First-principles data

[r²SCAN+rVV10] Hg2NBr in No. 194: formation energy per atom = 0.13 eV per atom; vs lab value: Hg2NBr (phase not stated): formation enthalpy = 15 kcal/mol
[r²SCAN+rVV10] Tl2TeOF4 in No. 63: formation energy per atom = -1.90 eV per atom
[r²SCAN+U] CuZn2TeO6 in No. 14: formation energy per atom = -1.33 eV per atom
[r²SCAN+U] NaCo2FeF8 in No. 65: formation energy per atom = -2.56 eV per atom
[DFT (r2SCAN)] Ba6Ga2Sb in No. 71: formation energy per atom = -0.54 eV per atom
[DFT (r2SCAN)] BaMg3Pt2 in C2/m: formation energy per atom = -0.72 eV per atom
[r²SCAN+U] Cs3PuCl7 in No. 8: formation energy per atom = -2.21 eV per atom
[DFT (r2SCAN)] TaNb3V4O20 in No. 6: formation energy per atom = -2.75 eV per atom